{"compound": "rutile germania", "space_group": "P42/mnm", "method": "r2SCAN+rVV10", "crystallographic density D_x [g/cm³]": 6.26, "signed distance to the hull of all other phases (positive above) [meV per atom]": -526, "atomization energy per atom [eV/atom]": 5.16, "experimental value": "density 6.239 g/cm³ (tetragonal, 298 K), cohesive energy 340.9 kcal/mol, or 4.928 eV per atom (rutile)"}
{"compound": "IrPt", "space_group": "P4/nmm", "method": "DFT (r2SCAN)", "crystallographic density D_x [g/cm³]": 21.84, "signed distance to the hull of all other phases (positive above) [meV per atom]": 9, "atomization energy per atom [eV/atom]": 6.36, "D(E_F) [per eV per atom]": 1.27}
{"compound": "Pt4B3", "space_group": "C2/c", "method": "DFT (r2SCAN)", "crystallographic density D_x [g/cm³]": 15.31, "signed distance to the hull of all other phases (positive above) [meV per atom]": 63, "atomization energy per atom [eV/atom]": 6.06, "D(E_F) [per eV per atom]": 0.25}
{"compound": "In4SbAs2P", "space_group": "P-42m", "method": "DFT (r2SCAN)", "crystallographic density D_x [g/cm³]": 5.38, "signed distance to the hull of all other phases (positive above) [meV per atom]": 30, "atomization energy per atom [eV/atom]": 2.97}
{"compound": "Zr2CS2", "space_group": "P-3m1", "method": "DFT (r2SCAN)", "crystallographic density D_x [g/cm³]": 4.48, "atomization energy per atom [eV/atom]": 6.36, "D(E_F) [per eV per atom]": 0.158}
{"compound": "Al2V4O13", "space_group": "P-1", "method": "DFT (r2SCAN)", "crystallographic density D_x [g/cm³]": 3.27, "signed distance to the hull of all other phases (positive above) [meV per atom]": 16, "atomization energy per atom [eV/atom]": 6.01}
{"compound": "Ba6Ga10Al2O23(O2)", "space_group": "P1", "method": "DFT (r2SCAN)", "crystallographic density D_x [g/cm³]": 4.94, "signed distance to the hull of all other phases (positive above) [meV per atom]": 30, "atomization energy per atom [eV/atom]": 5.27}
{"compound": "Cs3SbO4", "space_group": "Pmmn", "method": "DFT (r2SCAN)", "crystallographic density D_x [g/cm³]": 4.75, "signed distance to the hull of all other phases (positive above) [meV per atom]": 7, "atomization energy per atom [eV/atom]": 3.70}
{"compound": "plutonyl sulfate", "space_group": "P21/c", "method": "r2SCAN+rVV10", "crystallographic density D_x [g/cm³]": 5.18, "signed distance to the hull of all other phases (positive above) [meV per atom]": -51, "atomization energy per atom [eV/atom]": 5.11}
{"compound": "Rb6OCl4", "space_group": "R-3c", "method": "DFT (r2SCAN)", "crystallographic density D_x [g/cm³]": 3.05, "signed distance to the hull of all other phases (positive above) [meV per atom]": -8, "atomization energy per atom [eV/atom]": 3.06}
{"compound": "Bi16Te23 (bismuth telluride)", "space_group": "R3m", "method": "r2SCAN+rVV10", "crystallographic density D_x [g/cm³]": 7.54, "signed distance to the hull of all other phases (positive above) [meV per atom]": 35, "atomization energy per atom [eV/atom]": 2.75}
{"compound": "Hg2AgBa2CsTe2Se2F2", "space_group": "Cm", "method": "DFT (r2SCAN)", "crystallographic density D_x [g/cm³]": 6.39, "signed distance to the hull of all other phases (positive above) [meV per atom]": 26, "atomization energy per atom [eV/atom]": 3.38}
{"compound": "Ba4CeMn3(PO4)8", "space_group": "C2/m", "method": "r2SCAN+U", "crystallographic density D_x [g/cm³]": 4.03, "signed distance to the hull of all other phases (positive above) [meV per atom]": 31}
{"compound": "VZrSrGeO", "space_group": "P4/nmm", "method": "DFT (r2SCAN)", "crystallographic density D_x [g/cm³]": 6.16, "signed distance to the hull of all other phases (positive above) [meV per atom]": 144, "atomization energy per atom [eV/atom]": 5.27, "D(E_F) [per eV per atom]": 0.64}
{"compound": "MgCaAsI", "space_group": "R-3m", "method": "r2SCAN+rVV10", "crystallographic density D_x [g/cm³]": 3.78, "signed distance to the hull of all other phases (positive above) [meV per atom]": 5, "atomization energy per atom [eV/atom]": 3.53}
{"compound": "distorted rutile molybdenum dioxide", "method": "DFT (r2SCAN)", "crystallographic density D_x [g/cm³]": 6.47, "signed distance to the hull of all other phases (positive above) [meV per atom]": -56, "atomization energy per atom [eV/atom]": 5.88, "D(E_F) [per eV per atom]": 0.16, "experimental value": "density 6.47 g/cm³ (given as specific gravity), cohesive energy 6.03 eV per atom (heats of formation)"}
{"compound": "ZrSc2Y2GdO12", "space_group": "Cm", "method": "DFT (r2SCAN)", "crystallographic density D_x [g/cm³]": 5.40, "signed distance to the hull of all other phases (positive above) [meV per atom]": 108, "atomization energy per atom [eV/atom]": 6.52}
{"compound": "WTi4C4N", "space_group": "P63/mmc", "method": "DFT (r2SCAN)", "crystallographic density D_x [g/cm³]": 7.26, "signed distance to the hull of all other phases (positive above) [meV per atom]": 12, "atomization energy per atom [eV/atom]": 7.23, "D(E_F) [per eV per atom]": 0.25}
{"compound": "Mo-Co-Au compound Mo3Co2Au3", "space_group": "P2/m", "method": "DFT (r2SCAN)", "crystallographic density D_x [g/cm³]": 13.65, "signed distance to the hull of all other phases (positive above) [meV per atom]": 166, "atomization energy per atom [eV/atom]": 4.41, "D(E_F) [per eV per atom]": 0.72}
{"compound": "Bi2SF4", "space_group": "P-3m1", "method": "r2SCAN+rVV10", "crystallographic density D_x [g/cm³]": 6.54, "signed distance to the hull of all other phases (positive above) [meV per atom]": 336, "atomization energy per atom [eV/atom]": 3.48}
{"compound": "Ba-Ir compound Ba9Ir2", "space_group": "Im-3", "method": "r2SCAN+rVV10", "crystallographic density D_x [g/cm³]": 4.75, "atomization energy per atom [eV/atom]": 3.28, "D(E_F) [per eV per atom]": 1.087}
{"compound": "Mn-Au-Sn compound MnAuSn", "space_group": "F-43m", "method": "DFT (r2SCAN)", "crystallographic density D_x [g/cm³]": 9.64, "signed distance to the hull of all other phases (positive above) [meV per atom]": -28, "atomization energy per atom [eV/atom]": 3.56, "D(E_F) [per eV per atom]": 0.28}
{"compound": "Li2Ni2Ga3", "space_group": "Cmmm", "method": "DFT (r2SCAN)", "crystallographic density D_x [g/cm³]": 6.24, "signed distance to the hull of all other phases (positive above) [meV per atom]": 108, "atomization energy per atom [eV/atom]": 3.28, "D(E_F) [per eV per atom]": 0.25}
{"compound": "B1 hafnium nitride", "method": "DFT (PBEsol)", "crystallographic density D_x [g/cm³]": 14.02, "signed distance to the hull of all other phases (positive above) [meV per atom]": 19, "D(E_F) [per eV per atom]": 0.30, "experimental value": "density 13.6 g/cm³ (NaCl type)"}